anatase TiO2 (space group I41/amd), Y on Ti's site next to Y on Ti's site, charge -1, spin 1/2, about C1 symmetry, nucleus: O with 2 Ti at 2.05 to 2.25 Å and 1 Y at 2.37 Å, with the most spin
functional: DFT-HSE06
principal ¹⁷O hyperfine value (smallest in size): 82.3 MHz
principal ¹⁷O hyperfine value (middle in size): 84.8 MHz
principal ¹⁷O hyperfine value (largest in size): -310 MHz
core-polarization part of the isotropic ¹⁷O hyperfine coupling: 113 MHz